crystal & system & method & remark & result \\
\hline
tetragonal polymorph of Hf$_{0.5}$Zr$_{0.5}$O$_2$ (P42/nmc) with germanium replacing 6.25% of the host cations & film constrained in plane to the (001) net of the polar phase, biaxially strained by -1%, own lowest-energy orientation, alloy modeled by one Hf$_{15}$Zr$_{15}$Ge$_2$O$_{64}$ SQS & r²SCAN+rVV10 & - & effective number of nearest neighbors of Ge 4.0; d$_{mean}$(Ge), bond length 1.789 angstrom; effective number of nearest neighbors of Hf 6.3; d$_{mean}$(Hf), bond length 2.113 angstrom; effective number of nearest neighbors of Zr 6.6; d$_{mean}$(Zr), bond length 2.137 angstrom \\
anatase TiO2 with 1 Ge for Ti in 16 formula units & stress-free, space group P-4m2 & r²SCAN+rVV10 & not checked against measurements & effective number of neighbours coordinating germanium 6; largest Ge displacement magnitude u$_{max}$ from ideal positions 0.00 angstrom; largest O displacement magnitude u$_{max}$ from ideal positions 0.09 angstrom \\
Ge-doped monoclinic HfO$_2$ (P21/c) with 18.8% of cation sites substituted & σ = 0, single SQS configuration, Hf$_{26}$Ge$_6$O$_{64}$ & r²SCAN+rVV10 & the monoclinic phase is strongly distorted & effective number of nearest neighbors of Ge 5.0; d$_{mean}$(Ge), bond length 1.872 angstrom; effective number of nearest neighbors of Hf 6.3; d$_{mean}$(Hf), bond length 2.106 angstrom; effective number of nearest neighbors of O 2.9; d$_{mean}$(O), bond length 2.048 angstrom \\
monoclinic (P21/c) ZrO$_2$ with Ge on 12.5% of cation sites, the dopants filling adjacent cation planes in turn, normal to the polar phase's b axis & no external stress, supercell composition Zr$_{28}$Ge$_4$O$_{64}$ & r²SCAN+rVV10 & the monoclinic phase is strongly distorted & effective number of nearest neighbors of Ge 4.8; d$_{mean}$(Ge), bond length 1.860 angstrom; effective number of nearest neighbors of Zr 6.5; d$_{mean}$(Zr), bond length 2.131 angstrom; effective number of nearest neighbors of O 3.1; d$_{mean}$(O), bond length 2.085 angstrom \\
antipolar orthorhombic (Pbca) ZrO2 with Ge on 12.5% of the cation sites & stress-free, one quasi-random Zr28Ge4O64 cell & r²SCAN+rVV10 & - & effective number of nearest neighbors of Ge 5.2; d$_{mean}$(Ge), bond length 1.895 angstrom; effective number of nearest neighbors of Zr 6.7; d$_{mean}$(Zr), bond length 2.142 angstrom; effective number of nearest neighbors of O 3.2; d$_{mean}$(O), bond length 2.098 angstrom \\
O-deficient Ge-doped monoclinic Hf$_{0.5}$Zr$_{0.5}$O$_2$ (P21/c), 3.12% of cations replaced by Ge and 1.56% of O sites vacant without charge compensation & σ = 0, single SQS configuration, Zr$_{16}$Hf$_{15}$GeO$_{63}$ & r²SCAN+rVV10 & - & effective number of nearest neighbors of Ge 3.0; d$_{mean}$(Ge), bond length 1.964 angstrom; effective number of nearest neighbors of Hf 6.7; d$_{mean}$(Hf), bond length 2.124 angstrom; effective number of nearest neighbors of Zr 6.6; d$_{mean}$(Zr), bond length 2.137 angstrom \\
tetragonal P42/nmc phase of Hf$_{0.5}$Zr$_{0.5}$O$_2$ with La (12.5% of cation sites) and Ge (6.25% of cation sites), charge-balanced by vacancies on 3.12% of the O sublattice & σ = 0, single SQS configuration, Hf$_{13}$Zr$_{13}$La$_4$Ge$_2$O$_{62}$ & r²SCAN+rVV10 & the tetragonal cell is distorted, and is tetragonal only on average; the atoms moved further after the cell was relaxed, which leaves some stress & effective number of nearest neighbors of Ge 4.3; d$_{mean}$(Ge), bond length 1.815 angstrom; effective number of nearest neighbors of O 3.0; d$_{mean}$(O), bond length 2.109 angstrom \\
Y,Ge-codoped polar orthorhombic (Pca2_1) Hf$_{0.5}$Zr$_{0.5}$O$_2$ with Y on 12.5% and Ge on 6.25% of the cation sites and compensating vacancies on 3.12% of the O sites & σ = 0, single SQS configuration, Hf$_{13}$Zr$_{13}$Y$_4$Ge$_2$O$_{62}$ & r²SCAN+rVV10 & - & effective number of nearest neighbors of Ge 4.4; d$_{mean}$(Ge), bond length 1.825 angstrom; effective number of nearest neighbors of O 3.1; d$_{mean}$(O), bond length 2.104 angstrom \\
orthorhombic Pca2₁ ZrO$_2$ with Ge on 6.25% of cation sites, the dopants ordered in consecutive neighbouring cation planes perpendicular to the polar phase's b axis & no external stress, supercell composition Zr$_{30}$Ge$_2$O$_{64}$ & r²SCAN+rVV10 & - & effective number of nearest neighbors of Ge 4.8; d$_{mean}$(Ge), bond length 1.867 angstrom; effective number of nearest neighbors of Zr 6.5; d$_{mean}$(Zr), bond length 2.135 angstrom; effective number of nearest neighbors of O 3.1; d$_{mean}$(O), bond length 2.109 angstrom \\
Ge:Hf$_{0.5}$Zr$_{0.5}$O$_2$ in the antipolar Pbca phase, 6.25 cation% Ge & σ = 0, single SQS configuration, Hf$_{15}$Zr$_{15}$Ge$_2$O$_{64}$ & r²SCAN+rVV10 & - & effective number of nearest neighbors of Ge 5.7; d$_{mean}$(Ge), bond length 1.946 angstrom; effective number of nearest neighbors of Hf 6.8; d$_{mean}$(Hf), bond length 2.132 angstrom; effective number of nearest neighbors of Zr 6.8; d$_{mean}$(Zr), bond length 2.145 angstrom \\
Ge:ZrO$_2$ in the antipolar Pbca phase, 6.25 cation% Ge & σ = 0, single SQS configuration, Zr$_{30}$Ge$_2$O$_{64}$ & r²SCAN+rVV10 & - & effective number of nearest neighbors of Ge 5.8; d$_{mean}$(Ge), bond length 1.946 angstrom; effective number of nearest neighbors of Zr 6.8; d$_{mean}$(Zr), bond length 2.146 angstrom; effective number of nearest neighbors of O 3.3; d$_{mean}$(O), bond length 2.127 angstrom \\
TiO$_2$ in the rutile structure with Ge occupying 1 of the Ti sites in 8 formula units & (001)-oriented film under -2% biaxial strain, space group C2/m & r²SCAN+rVV10 & not checked against measurements & effective number of neighbours coordinating germanium 6; largest Ge displacement magnitude u$_{max}$ from ideal positions 0.00 angstrom; largest O displacement magnitude u$_{max}$ from ideal positions 0.06 angstrom \\
tetragonal (P42/nmc) Hf0.5Zr0.5O2 with Y on 6.25% of the cation sites, Ge on 3.12% of the cation sites and compensating vacancies on 1.56% of the O sites & stress-free, one quasi-random Zr15Hf14Y2GeO63 cell & r²SCAN+rVV10 & - & effective number of nearest neighbors of Ge 4.0; d$_{mean}$(Ge), bond length 1.787 angstrom; effective number of nearest neighbors of O 3.3; d$_{mean}$(O), bond length 2.133 angstrom \\
tetragonal polymorph of Hf$_{0.25}$Zr$_{0.75}$O$_2$ (P42/nmc) with germanium replacing 6.25% of the host cations & σ = 0, single SQS configuration, Zr$_{23}$Hf$_7$Ge$_2$O$_{64}$ & r²SCAN+rVV10 & - & effective number of nearest neighbors of Ge 4.0; d$_{mean}$(Ge), bond length 1.797 angstrom; effective number of nearest neighbors of Zr 6.5; d$_{mean}$(Zr), bond length 2.141 angstrom; effective number of nearest neighbors of Hf 6.6; d$_{mean}$(Hf), bond length 2.137 angstrom \\
polar orthorhombic (Pca21) Hf0.5Zr0.5O2 with Ge on 3.12% of the cation sites and uncompensated vacancies on 3.12% of the O sites & stress-free, one quasi-random Zr16Hf15GeO62 cell & r²SCAN+rVV10 & - & effective number of nearest neighbors of Ge 1.8; d$_{mean}$(Ge), bond length 2.028 angstrom; effective number of nearest neighbors of Hf 6.6; d$_{mean}$(Hf), bond length 2.126 angstrom; effective number of nearest neighbors of Zr 6.5; d$_{mean}$(Zr), bond length 2.138 angstrom \\